wurtzite aluminium nitride (space group No. 186), Sc_Al-Li_Al associate, charge +1, spin 3/2, about Cs symmetry, nucleus: Al with 4 N at 1.85 to 1.91 Å, 1.91 Å from the atom with the most spin, mean of 2 alike; HSE (remark: the isotropic part lacks core polarization); principal ²⁷Al hyperfine coupling of smallest magnitude -7.93 MHz; intermediate-magnitude principal value of the ²⁷Al hyperfine tensor -9.14 MHz; aluminum-27 A-tensor principal value with the largest magnitude -9.33 MHz
α-Al2O3 (space group R-3c), La on Al's site next to La on Al's site, charge +1, spin 1/2, about C1 symmetry, nucleus: Al with 6 O at 1.85 to 1.99 Å, 1.87 Å from the atom with the most spin; HSE (remark: the isotropic part lacks core polarization); principal ²⁷Al hyperfine coupling of smallest magnitude -9.68 MHz; intermediate-magnitude principal value of the ²⁷Al hyperfine tensor -11.4 MHz; aluminum-27 A-tensor principal value with the largest magnitude -12.2 MHz